Q: What does rev-vdW-DF2 give for substitutional Rh at the Si site 5.0 Å below the Ni/Si-terminated NiSi(010) surface (indexed with b < a < c)?
A: The height of Rh above the clean surface's top atoms is -4.81 Å, the displacement of Rh from the lattice site is 0.33 Å, the distance from Rh to the nearest Si is 2.41 Å, the distance from Rh to the nearest Ni is 2.45 Å, the Bader charge of Rh is -0.43 e and the largest displacement of a host atom is 0.47 Å.